Simulation summary

K2SrSnTe4 (I-42m); r2SCAN; theoretical E_gap 1.3 eV
Li2CdSiSe4 (I-42m); HSEsol; theoretical E_gap 2.8 eV
SrAg2Al3 (P6/mmm), on the lattice of SrPd2Al3; HISS (remark: without LO-TO splitting); highest-frequency Γ mode without LO–TO splitting 356 cm⁻¹
ZrTa2NbSi2 (Cm); LDA; density of states within about 0.2 eV of the Fermi energy 0.631 states/eV per atom